{"formula": "C6H3I2NO3", "sg": "P-1", "xc": "N12-SX", "electron effective mass [mₑ]": 3.92}
{"formula": "ecandrewsite (ZnTiO3)", "xc": "mBJ", "remark": "doubtful", "electron effective mass [mₑ]": 3.36}
{"formula": "C18H12N2Se2", "sg": "C2", "xc": "HSEsol", "remark": "doubtful", "electron effective mass [mₑ]": 3.24}
{"formula": "CsCrTe2", "sg": "R3m", "xc": "AK13", "electron effective mass [mₑ]": 0.55}
{"formula": "Zr2PtS6", "sg": "P-3m1", "xc": "rev-vdW-DF2", "electron effective mass [mₑ]": 0.57}
{"formula": "C11H24Cl6Tl2Te2", "sg": "P-1", "xc": "r2SCAN+D3(BJ)-ATM", "electron effective mass [mₑ]": 1.91}
{"formula": "AlBN2", "sg": "Pmm2", "case": "at 4 GPa", "xc": "revTPSS", "remark": "doubtful", "electron effective mass [mₑ]": 0.46}
{"formula": "RbMg4Sb3", "sg": "P4/mmm", "xc": "PBEsol", "electron effective mass [mₑ]": 0.36}
{"formula": "Au3NbSe3Te", "sg": "R3m", "xc": "PBEsol", "electron effective mass [mₑ]": 0.23}
{"formula": "Ti2SnHfS8", "sg": "P3m1", "xc": "rev-vdW-DF2", "remark": "doubtful: the gap is so narrow that the bands may be inverted", "electron effective mass [mₑ]": 0.81}
{"formula": "C4H20Cl6Ir2O6", "sg": "P-1", "case": "-1.5% uniaxial strain along [100]", "xc": "r2SCAN+D3(BJ)", "remark": "doubtful", "electron effective mass [mₑ]": 3.85}
{"formula": "CaSnO3", "sg": "R-3", "case": "+1.5% shear strain between [0001] and [1-100]", "xc": "HSE06", "electron effective mass [mₑ]": 0.38}
{"formula": "Zn2SSe", "sg": "Cm", "case": "-1% uniaxial strain along [100]", "xc": "r2SCAN", "electron effective mass [mₑ]": 0.16}
{"formula": "Ag2CdSiS2Se2", "sg": "C2", "case": "-0.8% biaxial strain in the (001) plane", "xc": "mBJ", "electron effective mass [mₑ]": 0.24}
{"formula": "Ca3Y3As2PS3", "sg": "Cm", "xc": "r2SCAN", "remark": "doubtful", "electron effective mass [mₑ]": 0.31}
{"formula": "Ag3AuHg2O8", "sg": "P-1", "xc": "optB88-vdW", "electron effective mass [mₑ]": 2.67}
{"formula": "K2LiCrH6", "sg": "P-3m1", "xc": "PBEsol", "electron effective mass [mₑ]": 1.53}
{"formula": "K3NbSe2Te2", "sg": "Fmm2", "xc": "HSE06", "electron effective mass [mₑ]": 0.97}
{"formula": "C4H5BrClN3", "sg": "P-1", "case": "at 1 GPa", "xc": "r2SCAN+D3(BJ)", "remark": "doubtful", "electron effective mass [mₑ]": 3.84}
{"formula": "GaB4As3PSb", "sg": "P1", "case": "at 12 GPa", "xc": "LDA", "remark": "doubtful", "electron effective mass [mₑ]": 0.30}
{"formula": "Be2Ge2P3Sb", "sg": "C2", "xc": "WC", "electron effective mass [mₑ]": 0.32}
{"formula": "ordered Hf0.75Zr0.25O2", "sg": "P-4m2", "case": "-3% biaxial strain in the (001) plane", "xc": "vdW-DF-C09", "electron effective mass [mₑ]": 1.12}
{"formula": "SrPtSb2O6", "sg": "R3", "xc": "HSE06", "electron effective mass [mₑ]": 0.84}
{"formula": "β′-MoO3", "case": "at 1.5 GPa", "xc": "r2SCAN", "electron effective mass [mₑ]": 0.60}